## tetragonal KCuTiN2 in No. 115, Sr-for-K substitution, 25% Sr doping
DFT (PBEsol) results
a: 3.565 Å
lattice constant c: 5.984 Å
⟨d_NN⟩ (dopant site, 6-fold coordination): 2.773 Å
lattice volume change on a per-atom basis: -1.612 %

## trigonal In3GaAl2P6 in No. 156, Sn-for-P substitution (site 4 of 6), 4.17% Sn doping
DFT (PBEsol) results
remark: doubtful: the moment doesn't fit the electron count, so bands are partly filled on this k-mesh
total magnetization of the cell: 0.556 Bohr magnetons
maximum local spin moment: 0.128 Bohr magnetons

## Cu2Sb-type MnAlGe
DFT (PBEsol) results
electronic density of states near the Fermi level (within about 0.4 eV): 0.501 states/eV per atom
spin polarization near the Fermi level: -37.50 %
maximum local spin moment: 1.743 Bohr magnetons
expt.: ordered moment = 1.7 μB (Cu2Sb type, for Mn, M(I) site)

## W4S5Se3 in Cm, neutral Se vacancy (site 2 of 3), 24-atom cell
optB88-vdW results
theoretical largest E_g near the Fermi energy: 0.476 eV
theoretical HOMO-LUMO gap: 0.476 eV

## tetragonal ZrCuSi2 in No. 129, neutral Zr on the Cu site, supercell size: 32 atoms
DFT (PBEsol) results
mean radial shift ⟨Δr⟩ of the defect's first neighbours (negative if inward): 0.128 Å
maximum host-atom displacement: 0.234 Å

## trigonal In2GaSb3 in No. 156, neutral In vacancy defect (site 1 of 2), 24-site supercell, all Δμ = 0 relative to the elemental phases
r²SCAN+D4 results
remark: doubtful: it includes the strain energy of another functional's geometry
ΔE_f: 2.79 eV

## trigonal CdGeN2 in No. 156
DFT (PBEsol) results
a: 3.275 Å
lattice constant c: 5.775 Å

## Mg6SiGe2 in Immm
DFT (PBE) results
a: 4.532 Å
b: 6.393 Å
lattice constant c: 13.57 Å
mass density: 2.697 g/cm³
⟨d_NN⟩: 2.763 Å
shortest interatomic contact: 2.757 Å

## tetragonal GaAl2As3 in No. 119, (100) face, 10.1 Å slab
r²SCAN+D3(BJ) results
remark: doubtful: it includes the strain energy of another functional's geometry
surface energy γ: 0.96 J m-2

## rhombohedral CoAgAl4 in No. 166, (11-20) face, 6.2 Å slab
DFT (PBE) results
⟨d_NN⟩: 2.432 Å
distance between the top and bottom atomic planes of the slab: 4.412 Å
shortest interatomic contact: 2.365 Å

## Pb3Ti2SnO9 in P4mm, neutral H interstitial, 30-atom cell
hybrid DFT (HSE06) results
theoretical HOMO-LUMO gap: 0.784 eV
total magnetization of the cell: 1 Bohr magnetons
maximum local spin moment: 0.251 Bohr magnetons

## Nb3Mo3Al2C4 in P-3m1, Ti substituting for Mo (6-fold site), 16.7% Ti
DFT-LDA results
electronic density of states near the Fermi level (within about 0.4 eV): 0.439 states/eV per atom

## rhombohedral ZnNi3O4 in No. 166, neutral Zn vacancy defect, 32-site supercell, all Δμ = 0 relative to the elemental phases
DFT (PBEsol) results
remark: doubtful
ΔE_f: 2.60 eV

## orthorhombic SnSi2Ge3 in No. 44
DFT (PBEsol) results
remark: doubtful: the gap is so narrow that the bands may be inverted
effective mass of electrons: 0.27 m₀

## wurtzite MgO, (10-10) face, 14.3 Å slab
HSE06@PBE results
theoretical smallest direct gap: 4.656 eV
expt.: bulk MgO (NaCl type, Fm-3m): band gap = 8.0 eV

## monoclinic TeSe in No. 5
DFT (PBEsol) results
formation energy from the elements: -0.02 eV per atom

## BiInBr6, sheet, under +2.4% of biaxial strain in its plane
PBE+D3 results
CBM depth below vacuum: 4.43 eV

## trigonal ZrSiC2 in No. 156
DFT-LDA results
remark: doubtful: it includes the strain energy of another functional's geometry
formation energy from the elements: -0.01 eV per atom

## orthorhombic InAl2Sb3 in No. 44, (100) face, 4.4 Å slab
DFT (PBEsol) results
CBM depth below vacuum: 3.74 eV

## HfSn2SiO8 in C2/m, Al substituting for Sn, 1 in 6
DFT (PBE) results
energy of substitution: -2.01 eV

## PtPdSe2S2, 2D form
DFT (r2SCAN) results
a: 5.563 Å
b: 5.696 Å
⟨d_NN⟩: 2.283 Å
thickness d from the bottommost to the topmost atom: 1.394 Å
average distance between S and its 3 nearest neighbours: 2.303 Å

## hexagonal PtPdSi in No. 189, (10-10) face, 22.2 Å slab
PET-OMAD-S (machine-learned potential) results
surface energy γ: 1.82 J m-2

## orthorhombic ZrTi3Si8 in No. 38, Ge-for-Si substitution (next to 4 Si and 4 Ti), substituted fraction x = 1/24
DFT (r2SCAN) results
a: 7.183 Å
b: 3.577 Å
lattice constant c: 13.95 Å
⟨d_NN⟩ (dopant site, 8-fold coordination): 2.636 Å
lattice volume change on a per-atom basis: 0.531 %

## cubic Mn3Ge in No. 221
DFT (PBE) results
remark: doubtful: it includes the strain energy of another functional's geometry
formation energy from the elements: -0.04 eV per atom

## monoclinic SrCa3O4 in No. 12, (010) face, 6.9 Å slab
DFT (PBEsol) results
IP: 3.57 eV

## NaCl-type SrS, (001) face, 17.9 Å slab
HSE06@PBE results
IP: 5.27 eV

## Ga2BAs3 in P3m1, (11-20) surface, 5.8 Å film
hybrid DFT (HSE06) results
CBM depth below vacuum: 4.77 eV

## HgZnS2 in P3m1
GLLB-SC results
theoretical smallest direct gap: 1.353 eV

## Mo2Co2Ni in I4/mmm, (110) surface, 5.5 Å film
DFT (PBEsol) results
total magnetic moment per atom: 0.63 Bohr magnetons per atom

## Pt4Se3STe4, 2D form
DFT (PBEsol) results
harmonic average of the effective mass of holes over crystal directions: 1.039 m₀

## CsCl-type IrAl, (110) face, 8.5 Å slab
DFT (PBE) results
work function: 4.92 eV

## NaBi in P4/mmm, (110) surface, 9.6 Å film
DFT (PBEsol) results
electronic density of states near the Fermi level (within about 0.2 eV): 0.367 states/eV per atom